Calculated properties

We ran PBE0-D3(BJ) on gaseous SbCl2(SMe) and found that its central-atom-to-ligand Sb-Cl distance is 2.354 Å, its central-atom-to-ligand Sb-S distance is 2.390 Å, its IAO net atomic charge on the central antimony atom is 0.93 e and its Q_Bader of the central Sb is 1.44 e.
When gaseous SbCl2(OEt)⁺ (doublet, cation of: dichloro(ethoxo)antimony) is calculated with ωB97X-D3(BJ) (remark: the ion is at best metastable), the Sb–Cl interatomic distance (central atom to ligand) is 2.281 Å, the Sb–O separation is 2.174 Å, the angle Cl-Sb-Cl is 98 degrees, the smallest ∠(Cl–Sb–O) is 87 degrees and the widest angle at antimony between Sb–Cl and Sb–O bonds is 93 degrees.